Computed values

r2SCAN meta-GGA predicts that the (111) facet of TaP$_{2}$ (C2/m) has a surface energy of 1.60 J/m2.
r2SCAN meta-GGA predicts that the (101) facet of TaGa (P4/mmm) has a surface energy of 1.55 J/m2.
r2SCAN meta-GGA gives the (11-21) face of ErCu3Se3 (P-31m, No. 162) a surface energy of 0.35 J/m2.
r2SCAN meta-GGA gives the (310) surface of La4Ga6O15 (Ima2) a surface energy of 1.28 J/m2.
r2SCAN meta-GGA predicts that the (120) facet of Y$_{15}$VO$_{16}$(O$_{2}$)$_{8}$ (Cm) has a surface energy of 0.96 J/m2.
r2SCAN meta-GGA predicts that the (103) facet of CuAl2-type Ta$_{2}$Ni (I4/mcm) (nonmagnetic calculation) has a surface energy of 3.03 J/m2.
r2SCAN+rVV10 gives the (110) facet of MgNb$_{2}$O$_{6}$ (P4$_{2}$/mnm) a surface energy of 1.23 J/m2.
r2SCAN meta-GGA predicts that the (100) surface of cubic PbZrO3 (Pm-3m) (remark: perhaps lowered by a distortion) has a surface energy of 1.00 J/m2.
r2SCAN+rVV10 gives the (0001) surface of YSb3Te6 (R-3m) a surface energy of 0.15 J/m2.
r2SCAN meta-GGA predicts that the (114) surface of Mn3Co4Al (I4/mmm) has a surface energy of 2.40 J/m2.
r2SCAN meta-GGA predicts that the (411) surface of MgCu8 (I4/mmm) has a surface energy of 1.55 J/m2.
r2SCAN+rVV10 gives the (010) facet of LiLa(CO$_{3}$)$_{2}$ (C2/c) a surface energy of 0.54 J/m2.